First-principles data

crystal; symmetry; theory; result
KBiHgS3; P21/m; r2SCAN+rVV10; "Vzz(K) 0.26 ×10²¹ V/m²; η of the EFG at K 0.86; magnitude of e²qQ/h at the K site 0.377 MHz; highest K NQR frequency 0.211 MHz; Vzz(Bi) -29.7 ×10²¹ V/m²; η of the EFG at Bi 0.10"
Ag₂FeSnS₄; I4̄2m; HSE06 hybrid DFT; "calculated smallest direct band-gap energy Eg,dir 1.71 eV; calculated E_gap with SO coupling 1.70 eV"